First-principles data

Q: What does MACE-MPA-0 (machine-learned potential) give for Ba<sub>4</sub>Fe (space group Pm-3m)?
A: The longitudinal wave velocity of the polycrystalline aggregate is 2.218 km s⁻¹, the S-wave velocity of the polycrystalline material is 1.175 km s⁻¹ and the Debye temperature derived from elastic moduli is 104.7 K.

Task: estimate the HSEsol result for Mg<sub>2</sub>GdAu (space group I4/mmm).
Answer: longitudinal wave velocity of the polycrystalline aggregate 3.682 km s⁻¹, S-wave velocity of the polycrystalline material 2.000 km s⁻¹ and Debye temperature derived from elastic moduli 243.2 K